Simulation summary

| compound | space group | system | functional | result |
|---|---|---|---|---|
| DyHI2 | R3m | - | r2SCAN+rVV10 | volume 26.3 Å³/atom |
| La2ScZrSb4 | P2/m | 121Sb Mössbauer spectrum | r2SCAN+rVV10 | mean isomer shift against InSb 1.20 mm/s |